DFT results

[r2SCAN+rVV10] bare Si0.5Ge0.5(100), with buckled dimers (p(2×2)), surface Si atom (bonded to 3 Ge, and to O of the adsorbate; 1.6 Å below the adsorbate-free surface's top heavy atom) beside adsorbed atomic O, coverage 0.82 per nm² (remark: one random arrangement of the alloy; a bond of the surface opens): shortest bond length Si-Ge = 2.39 Å, longest bond length Si-Ge = 2.42 Å, bond length Si-O (to the adsorbate) = 1.68 Å